Relaxed structures from a DFT study of Au on Mg's site in MgZn7Se8 (F-43m)

They can include metastable forms and reference structures, such as a clean host or a free molecule. Learned potentials proposed many of the starting structures, and made any amorphous part.

A periodic cell (AuMg3Se32Zn28, charge +1, atomic moments summing to 1.5 μB), relaxed in r2SCAN with forces of up to 0.29 eV/Å left:
64
Lattice="0 11.4043 0 -11.4043 0 0 0 0 11.4043" pbc="T T T"
Zn -2.836 2.836 0.031
Zn -8.566 8.567 0.036
Au -0.053 11.35 0.064
Se -4.273 1.419 1.422
Se -9.91 1.497 1.42
Se -1.421 4.29 1.421
Se -9.983 7.128 1.425
Se -7.111 9.985 1.421
Se -7.155 4.244 1.459
Se -4.257 7.146 1.473
Se -1.524 9.88 1.516
Zn -5.698 2.848 2.847
Zn -0.033 2.841 2.838
Zn -8.555 5.696 2.848
Zn -8.562 11.375 2.835
Zn -2.861 5.698 2.865
Zn -5.707 8.54 2.865
Zn -0.003 8.516 2.877
Zn -2.891 11.396 2.878
Se -7.172 1.457 4.217
Se -9.949 4.229 4.22
Se -1.423 1.413 4.262
Se -4.276 4.266 4.278
Se -7.135 7.12 4.276
Se -1.469 7.147 4.258
Se -4.257 9.931 4.26
Se -9.986 9.982 4.261
Zn -11.397 0.005 5.694
Mg -5.704 0.004 5.702
Zn -8.554 2.848 5.684
Zn -2.84 2.843 5.692
Mg -11.399 5.702 5.703
Zn -5.701 5.696 5.696
Zn -2.857 8.543 5.708
Zn -8.554 8.562 5.687
Se -9.968 1.433 7.108
Se -7.124 4.273 7.112
Se -4.274 7.12 7.127
Se -1.417 9.986 7.117
Se -4.213 1.456 7.168
Se -1.454 4.236 7.154
Se -9.944 7.193 7.169
Se -7.159 9.941 7.157
Zn -8.517 0.043 8.523
Zn -11.356 2.878 8.526
Zn -5.685 2.854 8.535
Zn -8.539 5.717 8.531
Zn -2.84 5.696 8.543
Zn -5.691 8.555 8.544
Zn -0.03 8.566 8.569
Zn -2.837 11.372 8.563
Se -1.415 1.488 9.911
Se -4.215 4.227 9.942
Se -7.174 7.191 9.942
Se -9.911 9.99 9.912
Se -7.103 1.443 9.964
Se -9.957 4.301 9.96
Se -1.423 7.127 9.982
Se -4.268 9.978 9.981
Zn -5.699 0.006 11.393
Zn -8.521 2.883 11.362
Zn -11.395 5.699 11.397
Mg -5.702 5.703 11.399
Zn -2.885 8.513 11.402

A periodic cell (AuMg3Se32Zn28, charge +3, atomic moments summing to 1.4 μB), relaxed in r2SCAN with forces of up to 0.18 eV/Å left:
64
Lattice="0 11.4043 0 -11.4043 0 0 0 0 11.4043" pbc="T T T"
Zn -2.895 2.879 0.047
Mg -5.692 5.708 0.009
Zn -8.522 8.509 0.047
Se -4.298 1.435 1.423
Se -1.428 4.292 1.423
Se -9.968 7.106 1.423
Se -7.107 9.971 1.427
Se -1.453 9.953 1.408
Se -9.905 1.495 1.482
Se -7.161 4.241 1.47
Se -4.216 7.181 1.466
Zn -2.864 0.048 2.839
Zn -11.357 8.542 2.837
Zn -5.714 2.852 2.875
Zn -0.043 2.874 2.86
Zn -8.551 5.687 2.873
Zn -2.856 5.707 2.871
Zn -5.689 8.54 2.872
Zn -8.524 11.362 2.863
Se -7.171 1.463 4.247
Se -9.94 4.228 4.244
Se -1.445 7.192 4.217
Se -4.207 9.954 4.22
Se -1.41 1.421 4.263
Se -4.265 4.275 4.285
Se -7.125 7.133 4.284
Se -9.978 9.991 4.262
Zn -8.567 2.835 5.713
Zn -2.839 2.84 5.696
Zn -5.706 5.694 5.7
Mg -0.013 5.709 5.697
Zn -8.561 8.559 5.696
Zn -2.846 8.551 5.692
Zn -11.402 11.401 5.694
Mg -5.693 11.388 5.698
Se -9.987 1.415 7.137
Se -7.127 4.273 7.111
Se -4.266 7.133 7.115
Se -1.413 9.991 7.128
Se -4.221 1.465 7.163
Se -1.444 4.218 7.17
Se -9.937 7.18 7.167
Se -7.184 9.956 7.171
Zn -5.705 2.847 8.527
Zn -8.555 5.692 8.529
Zn -2.859 5.676 8.526
Zn -5.725 8.537 8.525
Zn -0.046 8.525 8.54
Zn -2.878 11.36 8.539
Zn -8.552 0.036 8.559
Zn -11.371 2.847 8.558
Se -4.242 4.235 9.929
Se -7.168 7.158 9.93
Se -7.117 1.435 9.976
Se -1.494 1.471 9.964
Se -9.968 4.28 9.975
Se -1.425 7.109 9.967
Se -9.928 9.909 9.961
Se -4.294 9.976 9.963
Zn -2.885 8.52 11.334
Au -11.353 0.046 11.395
Zn -8.521 2.879 11.367
Zn -11.402 5.686 11.395
Zn -5.714 11.399 11.396

A periodic cell (AuMg3Se32Zn28, charge -1), relaxed in r2SCAN with forces of up to 0.20 eV/Å left:
64
Lattice="0 11.4043 0 -11.4043 0 0 0 0 11.4043" pbc="T T T"
Zn -8.572 2.832 0.019
Zn -2.857 8.55 0.027
Au -0.061 11.333 0.015
Se -4.276 1.421 1.415
Se -1.424 4.27 1.417
Se -9.985 7.131 1.414
Se -7.135 9.982 1.416
Se -9.927 1.478 1.468
Se -7.159 4.248 1.453
Se -4.264 7.142 1.464
Se -1.519 9.886 1.515
Zn -8.576 0.021 2.829
Zn -11.383 2.829 2.829
Zn -5.713 2.836 2.832
Zn -8.571 5.697 2.832
Zn -2.857 5.682 2.838
Zn -0.026 8.548 2.845
Zn -5.725 8.55 2.838
Zn -2.859 11.378 2.845
Se -7.16 1.459 4.24
Se -9.946 4.246 4.238
Se -1.473 7.14 4.247
Se -4.265 9.931 4.248
Se -1.429 1.423 4.261
Se -4.287 4.267 4.265
Se -7.139 7.121 4.265
Se -9.983 9.978 4.261
Mg -5.707 0.001 5.696
Zn -8.572 2.834 5.692
Zn -2.853 2.839 5.688
Zn -5.715 5.692 5.692
Mg 0 5.697 5.696
Zn -8.568 8.553 5.688
Zn -2.852 8.553 5.703
Zn -0.011 11.396 5.691
Se -9.985 1.419 7.12
Se -4.253 1.463 7.148
Se -1.468 4.247 7.144
Se -7.138 4.269 7.116
Se -4.283 7.124 7.12
Se -9.943 7.152 7.147
Se -7.158 9.938 7.141
Se -1.428 9.977 7.128
Zn -2.839 0.028 8.566
Zn -5.719 2.837 8.551
Zn -0.022 2.837 8.557
Zn -8.571 5.686 8.552
Zn -2.851 5.702 8.552
Zn -11.377 8.568 8.564
Zn -5.709 8.554 8.552
Zn -8.567 11.381 8.555
Se -1.483 1.495 9.91
Se -4.255 4.244 9.93
Se -7.161 7.147 9.931
Se -9.906 9.919 9.909
Se -7.136 1.422 9.973
Se -9.983 4.27 9.976
Se -1.43 7.139 9.97
Se -4.27 9.975 9.97
Zn -2.842 2.835 11.379
Mg -5.707 5.696 11.395
Zn -0.01 5.699 11.395
Zn -8.567 8.561 11.38
Zn -5.707 11.397 11.395

A periodic cell (AuMg3Se32Zn28, atomic moments summing to 0.7 μB), relaxed in r2SCAN with forces of up to 0.26 eV/Å left:
64
Lattice="0 11.4043 0 -11.4043 0 0 0 0 11.4043" pbc="T T T"
Zn -2.86 8.526 0.012
Au -0.055 11.352 0.03
Se -4.264 1.431 1.418
Se -9.921 1.49 1.401
Se -1.423 4.291 1.416
Se -9.964 7.133 1.419
Se -7.111 9.982 1.419
Se -7.157 4.24 1.462
Se -4.253 7.146 1.474
Se -1.518 9.884 1.526
Zn -5.689 2.847 2.84
Zn -0.023 2.829 2.82
Zn -8.554 5.7 2.841
Zn -8.576 11.387 2.817
Zn -2.847 5.701 2.86
Zn -0.008 8.524 2.856
Zn -5.701 8.551 2.859
Zn -2.883 11.381 2.856
Se -7.173 1.459 4.211
Se -9.945 4.224 4.216
Se -1.427 1.411 4.259
Se -4.271 4.272 4.275
Se -7.127 7.122 4.272
Se -1.463 7.15 4.263
Se -4.253 9.932 4.268
Se -9.984 9.976 4.261
Zn -11.392 0.006 5.699
Mg -5.702 0.01 5.7
Zn -8.554 2.841 5.69
Zn -2.831 2.85 5.695
Mg -11.392 5.699 5.701
Zn -5.692 5.704 5.7
Zn -8.54 8.569 5.69
Zn -2.836 8.557 5.722
Se -9.962 1.427 7.126
Se -7.121 4.274 7.109
Se -4.265 7.128 7.127
Se -1.407 9.996 7.141
Se -4.215 1.459 7.162
Se -1.445 4.244 7.155
Se -9.937 7.186 7.158
Se -7.146 9.947 7.154
Zn -5.68 2.861 8.539
Zn -8.53 5.721 8.534
Zn -2.831 5.705 8.546
Zn -5.68 8.562 8.547
Zn -8.532 -0.001 8.557
Zn -2.823 0.009 8.592
Zn -11.379 2.861 8.554
Zn -11.388 8.578 8.586
Se -1.463 1.546 9.949
Se -4.245 4.268 9.93
Se -7.129 7.158 9.928
Se -7.098 1.436 9.96
Se -9.958 4.306 9.959
Se -1.414 7.134 9.979
Se -9.862 9.934 9.953
Se -4.258 9.979 9.986
Zn -5.687 0.006 11.399
Zn -8.523 2.877 11.357
Zn -2.865 2.877 11.397
Zn -11.389 5.709 11.402
Mg -5.701 5.701 11.402
Zn -8.521 8.535 11.398

A periodic cell (AuMg3Se32Zn28, charge +2, atomic moments summing to 2.2 μB), relaxed in r2SCAN with forces of up to 0.23 eV/Å left:
64
Lattice="0 11.4043 0 -11.4043 0 0 0 0 11.4043" pbc="T T T"
Zn -2.886 2.872 0.044
Mg -5.692 5.71 0.006
Zn -8.531 8.518 0.045
Se -4.296 1.43 1.42
Se -1.428 4.286 1.423
Se -9.972 7.105 1.422
Se -7.114 9.973 1.424
Se -1.451 9.953 1.421
Se -9.91 1.495 1.51
Se -7.158 4.241 1.465
Se -4.218 7.181 1.457
Zn -2.858 0.051 2.845
Zn -11.353 8.544 2.843
Zn -5.704 2.858 2.871
Zn -0.039 2.886 2.882
Zn -8.54 5.694 2.87
Zn -2.851 5.712 2.86
Zn -5.686 8.548 2.861
Zn -8.517 11.364 2.879
Se -7.164 1.468 4.249
Se -1.447 7.189 4.215
Se -4.211 9.954 4.217
Se -1.417 1.425 4.272
Se -9.932 4.238 4.251
Se -4.265 4.285 4.277
Se -7.115 7.134 4.277
Se -9.975 9.983 4.271
Zn -8.552 2.847 5.723
Zn -2.85 2.848 5.697
Zn -5.702 5.697 5.703
Mg -0.012 5.71 5.697
Zn -8.552 8.549 5.698
Zn -2.851 8.548 5.688
Mg -5.693 11.39 5.696
Zn 0 11.399 5.696
Se -9.986 1.416 7.127
Se -7.12 4.278 7.125
Se -4.27 7.13 7.115
Se -1.422 9.981 7.117
Se -4.233 1.463 7.16
Se -1.449 4.22 7.165
Se -9.938 7.168 7.163
Se -7.182 9.954 7.167
Zn -5.709 2.841 8.543
Zn -8.558 5.688 8.542
Zn -2.86 5.678 8.528
Zn -5.723 8.539 8.528
Zn -0.046 8.52 8.529
Zn -2.88 11.358 8.529
Zn -8.554 0.034 8.553
Zn -11.371 2.848 8.55
Se -1.502 1.466 9.937
Se -4.242 4.231 9.932
Se -7.172 7.16 9.933
Se -9.937 9.9 9.937
Se -7.127 1.426 9.98
Se -9.975 4.272 9.978
Se -1.429 7.107 9.964
Se -4.294 9.972 9.961
Zn -2.876 8.526 11.338
Au -11.352 0.05 11.394
Zn -8.526 2.874 11.376
Zn -0.002 5.688 11.396
Zn -5.711 11.397 11.396

A periodic cell (AuMg7Se64Zn56, charge +1, atomic moments summing to 1.5 μB), relaxed in r2SCAN:
128
Lattice="-11.4043 0 11.4043 0 11.4043 11.4043 -11.4043 11.4043 0" pbc="T T T"
Zn -8.56 8.576 0.048
Zn -2.836 5.679 2.843
Zn -2.85 0.035 2.859
Zn -5.703 2.851 2.855
Zn -8.539 5.686 2.869
Zn -5.674 8.521 2.869
Zn -11.361 8.58 2.852
Zn -8.488 11.358 2.924
Zn -11.415 14.222 2.851
Se -4.267 4.264 4.278
Se -7.119 7.112 4.293
Se -9.96 9.964 4.313
Se -12.822 12.818 4.301
Zn -8.546 2.859 5.693
Zn -5.691 5.693 5.71
Zn -8.541 8.523 5.734
Zn -2.849 8.529 5.686
Zn -14.251 8.561 5.709
Mg -17.106 11.404 5.706
Zn -11.391 11.394 5.731
Mg -5.72 11.368 5.692
Zn -14.259 14.263 5.723
Zn -8.562 14.263 5.716
Mg -11.403 17.101 5.71
Se -7.128 4.263 7.14
Se -4.268 7.119 7.137
Se -12.828 9.97 7.144
Se -9.973 12.831 7.143
Se -9.946 7.134 7.182
Se -7.16 9.928 7.18
Se -15.648 12.856 7.171
Se -12.858 15.648 7.175
Zn -2.942 11.369 8.46
Zn -5.727 14.264 8.547
Zn -8.559 0.039 8.555
Zn -14.264 5.714 8.555
Zn -8.556 5.675 8.574
Zn -11.399 8.545 8.563
Zn -5.709 8.526 8.565
Zn -17.118 8.567 8.569
Zn -0.027 8.587 8.572
Zn -14.253 11.406 8.566
Zn -8.552 11.4 8.561
Zn -17.1 14.258 8.56
Zn -11.406 14.255 8.567
Zn -14.251 17.108 8.566
Zn -8.574 17.127 8.569
Se -9.945 9.941 9.948
Se -10 4.236 9.994
Se -12.831 7.119 9.981
Se -7.169 7.139 9.961
Se -15.679 9.974 9.987
Se -4.289 9.974 9.969
Se -18.526 12.818 9.992
Se -7.131 12.833 9.978
Se -12.861 12.861 9.954
Se -15.644 15.647 9.956
Se -9.978 15.681 9.988
Se -12.818 18.538 9.991
Au -11.425 0.232 11.376
Zn -11.41 5.695 11.405
Zn -14.253 8.549 11.41
Zn -8.559 8.55 11.403
Zn -2.825 8.59 11.377
Zn -17.097 11.396 11.42
Mg -11.404 11.399 11.406
Zn -5.713 11.404 11.4
Zn -19.967 14.228 11.396
Zn -2.872 14.249 11.4
Zn -14.252 14.253 11.409
Zn -8.556 14.254 11.41
Mg -17.1 17.102 11.421
Zn -11.397 17.105 11.418
Mg -5.714 17.11 11.406
Se -12.82 4.232 12.813
Se -9.986 7.12 12.825
Se -7.133 9.977 12.826
Se -15.68 12.832 12.839
Se -4.28 12.824 12.826
Se -12.831 15.682 12.835
Se -9.97 18.529 12.846
Se -12.825 21.399 12.845
Se -15.633 7.138 12.861
Se -12.866 9.944 12.863
Se -18.505 9.96 12.858
Se -21.277 12.802 12.937
Se -9.95 12.863 12.862
Se -18.58 15.633 12.867
Se -7.159 15.642 12.865
Se -15.624 18.597 12.851
Zn -11.41 8.551 14.249
Zn -5.705 8.558 14.246
Zn -14.249 17.124 14.247
Zn -8.565 5.699 14.252
Zn -14.255 11.403 14.255
Zn -8.559 11.409 14.251
Zn -17.106 14.259 14.257
Zn -11.405 14.253 14.253
Se -12.855 7.141 15.637
Se -15.638 9.935 15.648
Se -7.161 12.857 15.648
Se -21.355 15.632 15.64
Se -12.857 18.596 15.63
Se -15.636 21.349 15.635
Se -9.985 9.978 15.672
Se -12.838 12.834 15.677
Se -18.551 12.879 15.675
Se -9.952 15.644 15.652
Se -15.684 15.704 15.67
Se -18.541 18.536 15.674
Zn -8.568 8.559 17.103
Zn -11.414 11.405 17.092
Zn -14.27 14.26 17.086
Zn -17.116 17.118 17.107
Mg -11.408 17.114 17.099
Se -12.844 9.972 18.514
Se -9.987 12.828 18.522
Se -15.699 12.88 18.521
Se -18.552 15.705 18.539
Se -15.69 18.543 18.535
Se -12.884 15.651 18.556
Se -21.366 18.591 18.584
Se -18.586 21.351 18.578
Zn -11.398 14.262 19.928
Se -12.959 12.839 21.242
Se -15.658 15.646 21.338
Se -18.59 18.591 21.364
Se -21.369 21.395 21.386

A periodic cell (AuMg7Se64Zn56, charge -1), relaxed in r2SCAN:
128
Lattice="-11.4043 0 11.4043 0 11.4043 11.4043 -11.4043 11.4043 0" pbc="T T T"
Zn -5.691 2.849 2.845
Zn -8.556 5.715 2.845
Se -4.272 4.279 4.278
Se -7.124 7.132 4.278
Se -9.973 9.981 4.274
Se -12.827 12.834 4.274
Zn -8.556 2.849 5.71
Mg -11.402 5.697 5.708
Zn -5.698 5.708 5.704
Zn -8.557 8.566 5.698
Mg -17.107 11.403 5.707
Zn -11.403 11.408 5.689
Zn -14.245 14.254 5.697
Se -7.124 4.28 7.13
Se -4.272 7.132 7.131
Se -12.829 9.978 7.128
Se -9.975 12.832 7.128
Se -9.94 7.162 7.161
Se -7.157 9.946 7.164
Se -15.645 12.868 7.16
Se -12.863 15.651 7.164
Zn -8.556 5.701 8.563
Zn -11.404 8.553 8.551
Zn -5.691 8.567 8.563
Zn -14.256 11.406 8.552
Zn -8.547 11.411 8.551
Zn -17.109 14.254 8.562
Zn -11.4 14.263 8.552
Zn -14.243 17.12 8.562
Se -7.155 7.163 9.946
Se -9.941 9.946 9.945
Se -12.86 12.865 9.948
Se -15.643 15.652 9.944
Se -9.97 4.274 9.982
Se -12.827 7.126 9.981
Se -15.68 9.979 9.98
Se -4.265 9.98 9.982
Se -18.532 12.836 9.981
Se -7.122 12.832 9.981
Se -9.976 15.686 9.981
Se -12.827 18.543 9.98
Mg -17.102 5.702 11.404
Zn -11.4 5.69 11.408
Zn -14.256 8.553 11.404
Zn -8.547 8.553 11.408
Zn -17.119 11.409 11.407
Mg -11.402 11.403 11.406
Zn -5.682 11.407 11.407
Au -0.048 11.375 11.418
Zn -19.974 14.238 11.437
Zn -14.256 14.262 11.409
Zn -8.549 14.262 11.403
Mg -17.108 17.102 11.408
Zn -11.403 17.128 11.407
Zn -14.246 19.968 11.432
Se -12.825 4.273 12.837
Se -9.974 7.127 12.834
Se -18.533 9.981 12.835
Se -7.123 9.979 12.834
Se -15.68 12.834 12.834
Se -4.265 12.833 12.834
Se -12.829 15.686 12.834
Se -9.973 18.541 12.833
Se -15.646 7.162 12.867
Se -12.862 9.946 12.867
Se -21.336 12.872 12.875
Se -9.944 12.865 12.864
Se -7.158 15.65 12.867
Se -18.558 15.654 12.871
Se -15.661 18.551 12.87
Se -12.897 21.31 12.908
Zn -19.973 11.439 14.239
Zn -22.774 14.238 14.237
Zn -14.244 5.701 14.251
Zn -17.109 8.566 14.25
Zn -11.4 8.554 14.261
Zn -14.256 11.411 14.261
Zn -8.549 11.406 14.26
Zn -17.112 14.263 14.264
Zn -11.405 14.262 14.26
Zn -19.951 17.103 14.263
Zn -14.26 17.113 14.265
Zn -17.102 19.954 14.263
Zn -11.421 19.968 14.254
Zn -14.243 22.791 14.252
Se -7.156 12.867 15.65
Se -9.938 15.65 15.648
Se -12.861 7.163 15.653
Se -15.643 9.945 15.651
Se -9.974 9.979 15.686
Se -12.827 12.832 15.687
Se -18.554 12.867 15.66
Se -21.344 15.655 15.657
Se -15.68 15.68 15.686
Se -18.531 18.53 15.686
Se -12.864 18.551 15.666
Se -15.658 21.345 15.663
Zn -14.243 8.566 17.118
Mg -17.103 11.408 17.108
Zn -11.402 11.408 17.127
Zn -19.95 14.263 17.102
Zn -14.259 14.262 17.116
Mg -22.803 17.106 17.108
Zn -17.105 17.107 17.11
Zn -19.952 19.955 17.115
Zn -14.259 19.954 17.106
Se -12.826 9.98 18.545
Se -9.971 12.833 18.54
Se -18.53 15.681 18.535
Se -15.68 18.53 18.536
Se -15.654 12.866 18.559
Se -12.865 15.655 18.563
Se -21.345 18.558 18.559
Se -18.557 21.347 18.562
Zn -14.233 11.438 19.979
Zn -11.421 14.247 19.976
Zn -17.098 14.262 19.955
Zn -19.95 17.116 19.955
Zn -14.257 17.103 19.956
Zn -22.774 19.982 19.98
Zn -17.11 19.955 19.956
Zn -19.967 22.79 19.978
Se -12.877 12.89 21.331
Se -15.651 15.656 21.349
Se -21.325 21.337 21.338
Se -18.552 18.557 21.35
Zn -14.232 14.246 22.788
Zn -19.966 19.98 22.787

A periodic cell (AuMg7Se64Zn56, atomic moments summing to 0.7 μB), relaxed in r2SCAN:
128
Lattice="-11.4043 0 11.4043 0 11.4043 11.4043 -11.4043 11.4043 0" pbc="T T T"
Mg -5.708 5.704 0.01
Zn -8.534 8.529 0.035
Au -0.032 0.042 0.058
Zn -5.702 2.845 2.862
Zn -8.543 5.684 2.871
Se -9.989 9.97 4.249
Se -12.822 12.812 4.234
Se -4.269 4.276 4.271
Se -7.121 7.127 4.279
Zn -8.554 2.846 5.72
Zn -2.837 2.845 5.672
Mg -11.405 5.7 5.704
Zn -5.694 5.706 5.7
Zn -8.561 8.561 5.687
Zn -2.839 8.558 5.717
Zn -11.416 11.391 5.68
Mg -5.704 11.399 5.7
Zn -8.57 14.246 5.687
Se -7.123 4.28 7.126
Se -4.274 7.129 7.128
Se -12.839 9.97 7.119
Se -9.994 12.817 7.116
Se -15.634 12.858 7.139
Se -12.858 15.633 7.142
Se -9.949 7.166 7.153
Se -7.174 9.946 7.152
Zn -5.682 2.857 8.528
Zn -8.555 5.713 8.542
Zn -2.849 5.689 8.53
Zn -11.41 8.554 8.547
Zn -5.716 8.556 8.544
Zn -14.254 11.405 8.546
Zn -8.564 11.405 8.548
Zn -11.41 14.248 8.546
Zn -5.718 14.258 8.542
Zn -8.566 17.105 8.547
Zn -8.584 0.026 8.597
Zn -11.43 2.869 8.574
Zn -0.028 8.565 8.582
Zn -2.87 11.43 8.57
Se -7.169 7.162 9.944
Se -9.953 9.942 9.943
Se -12.863 12.855 9.944
Se -15.64 15.641 9.936
Se -9.979 4.287 9.975
Se -12.837 7.126 9.971
Se -15.676 9.972 9.971
Se -4.298 9.971 9.972
Se -18.512 12.838 9.972
Se -7.14 12.828 9.975
Se -9.983 15.67 9.973
Se -12.843 18.502 9.971
Zn -8.529 2.88 11.39
Zn -11.407 5.708 11.4
Mg -5.708 5.691 11.386
Zn -2.902 8.505 11.378
Zn -14.253 8.554 11.403
Zn -8.561 8.554 11.404
Zn -17.099 11.403 11.401
Mg -11.405 11.401 11.406
Zn -5.715 11.403 11.404
Zn -14.253 14.253 11.402
Zn -8.558 14.255 11.407
Zn -11.405 17.096 11.405
Se -12.829 4.271 12.819
Se -9.985 7.13 12.835
Se -18.509 9.964 12.84
Se -7.142 9.976 12.837
Se -15.677 12.828 12.834
Se -4.282 12.827 12.823
Se -12.832 15.671 12.837
Se -9.966 18.499 12.844
Se -12.887 21.256 12.825
Se -15.635 7.153 12.865
Se -12.863 9.944 12.865
Se -21.28 12.894 12.857
Se -9.949 12.859 12.867
Se -7.157 15.636 12.87
Se -18.554 15.663 12.871
Se -15.677 18.542 12.872
Zn -11.39 2.841 14.215
Zn -19.954 11.407 14.239
Zn -2.837 11.394 14.206
Zn -11.411 19.932 14.242
Zn -14.24 5.703 14.258
Zn -8.566 5.7 14.257
Zn -17.083 8.548 14.266
Zn -5.722 8.546 14.255
Zn -11.406 8.558 14.264
Zn -14.251 11.407 14.261
Zn -8.559 11.409 14.265
Zn -17.111 14.253 14.26
Zn -11.403 14.253 14.263
Zn -14.264 17.098 14.258
Se -21.362 15.647 15.646
Se -15.646 21.344 15.629
Se -12.857 7.16 15.657
Se -15.633 9.942 15.659
Se -9.985 9.982 15.692
Se -12.83 12.829 15.692
Se -18.562 12.857 15.655
Se -7.163 12.857 15.662
Se -9.945 15.634 15.663
Se -15.687 15.676 15.688
Se -18.555 18.539 15.694
Se -12.876 18.553 15.652
Zn -8.569 8.56 17.122
Zn -11.409 11.409 17.126
Zn -14.261 14.258 17.116
Mg -22.803 17.109 17.111
Zn -17.126 17.1 17.1
Zn -14.266 19.952 17.1
Mg -17.11 22.799 17.112
Se -18.557 15.677 18.526
Se -15.702 18.534 18.525
Se -12.838 9.988 18.555
Se -9.992 12.835 18.56
Se -15.668 12.866 18.558
Se -12.874 15.662 18.562
Se -21.367 18.578 18.585
Se -18.592 21.36 18.594
Zn -14.27 17.112 19.951
Zn -17.114 19.959 19.959
Se -12.906 12.896 21.334
Se -15.675 15.661 21.338
Se -18.571 18.559 21.348
Se -21.36 21.318 21.411
Zn -14.276 14.275 22.798

A periodic cell (AuMg3Se32Zn28, charge -1), relaxed in r2SCAN:
64
Lattice="0 11.4043 0 -11.4043 0 0 0 0 11.4043" pbc="T T T"
Zn -8.577 2.83 0.026
Zn -2.836 8.57 0.025
Se -4.282 1.418 1.414
Se -1.432 4.265 1.42
Se -9.989 7.128 1.414
Se -7.145 9.975 1.42
Se -9.942 1.466 1.458
Se -7.156 4.252 1.454
Se -4.252 7.157 1.459
Se -1.484 9.925 1.482
Zn -8.582 0.026 2.829
Zn -11.383 2.825 2.828
Zn -5.713 2.835 2.837
Zn -8.574 5.695 2.837
Zn -2.856 5.689 2.84
Zn -5.72 8.554 2.839
Zn -0.03 8.563 2.833
Zn -2.848 11.378 2.831
Se -7.162 1.457 4.247
Se -9.952 4.245 4.245
Se -1.472 7.154 4.245
Se -4.258 9.939 4.242
Se -1.429 1.421 4.263
Se -4.281 4.267 4.266
Se -7.136 7.122 4.264
Se -9.984 9.979 4.263
Mg -5.7 0.001 5.697
Zn -8.576 2.832 5.702
Zn -2.853 2.835 5.692
Zn -5.716 5.686 5.692
Mg -0.008 5.703 5.695
Zn -8.565 8.552 5.686
Zn -2.86 8.555 5.704
Zn -0.02 11.386 5.7
Se -9.991 1.415 7.126
Se -1.466 4.249 7.145
Se -7.137 4.265 7.123
Se -9.942 7.146 7.146
Se -4.279 7.115 7.119
Se -7.147 9.934 7.139
Se -1.434 9.971 7.136
Se -4.252 1.459 7.155
Zn -5.696 8.547 8.55
Zn -8.564 11.376 8.548
Zn -2.836 0.025 8.576
Zn -5.72 2.833 8.559
Zn -0.03 2.832 8.564
Zn -8.568 5.684 8.557
Zn -2.858 5.687 8.559
Zn -11.38 8.556 8.563
Se -1.472 1.478 9.929
Se -4.26 4.24 9.942
Se -7.153 7.145 9.933
Se -9.907 9.913 9.904
Se -7.144 1.419 9.975
Se -9.986 4.267 9.977
Se -1.433 7.133 9.969
Se -4.271 9.976 9.972
Zn -2.846 2.826 11.379
Mg -5.7 5.704 11.402
Zn -0.021 5.695 11.394
Zn -8.57 8.55 11.377
Au -0.006 11.338 11.37
Zn -5.717 11.387 11.394

A periodic cell (AuMg3Se32Zn28, charge +1, net moment 2 μB), relaxed in HSE06:
64
Lattice="0 11.4043 0 -11.4043 0 0 0 0 11.4043" pbc="T T T"
Zn -2.839 2.843 0.035
Zn -8.558 8.562 0.035
Au -0.07 11.332 0.077
Se -4.268 1.418 1.421
Se -9.929 1.474 1.387
Se -7.158 4.243 1.45
Se -1.42 4.285 1.418
Se -9.982 7.133 1.421
Se -7.116 9.982 1.418
Se -4.263 7.139 1.465
Se -1.516 9.885 1.51
Zn -0.036 2.842 2.836
Zn -5.696 2.851 2.842
Zn -8.551 5.704 2.843
Zn -8.56 11.368 2.835
Zn -2.861 5.694 2.86
Zn -5.709 8.54 2.86
Zn 0.001 8.519 2.878
Zn -2.883 11.4 2.879
Se -7.171 1.455 4.216
Se -9.948 4.23 4.216
Se -1.423 1.417 4.265
Se -4.277 4.266 4.277
Se -7.135 7.123 4.278
Se -1.465 7.14 4.261
Se -4.262 9.935 4.261
Se -9.983 9.979 4.264
Zn -11.399 0.001 5.694
Mg -5.704 0.008 5.704
Zn -2.841 2.849 5.694
Zn -8.543 2.859 5.686
Mg -11.394 5.699 5.705
Zn -5.7 5.7 5.699
Zn -2.86 8.54 5.708
Zn -8.552 8.56 5.694
Se -9.964 1.435 7.101
Se -7.122 4.279 7.121
Se -4.278 7.122 7.134
Se -1.419 9.981 7.116
Se -4.215 1.454 7.171
Se -1.449 4.24 7.159
Se -9.946 7.186 7.171
Se -7.16 9.951 7.159
Zn -8.521 0.051 8.522
Zn -11.347 2.879 8.522
Zn -5.685 2.86 8.54
Zn -8.54 5.717 8.539
Zn -2.842 5.702 8.549
Zn -5.696 8.558 8.548
Zn -0.035 8.564 8.56
Zn -2.837 11.366 8.56
Se -1.39 1.469 9.934
Se -4.217 4.23 9.946
Se -7.171 7.185 9.945
Se -9.933 10.011 9.934
Se -7.101 1.437 9.963
Se -9.963 4.301 9.962
Se -1.422 7.133 9.981
Se -4.268 9.978 9.981
Zn -8.518 2.883 11.346
Zn -5.696 0.002 11.397
Zn -11.398 5.705 11.397
Mg -5.704 5.698 11.391
Zn -2.883 8.516 11.399
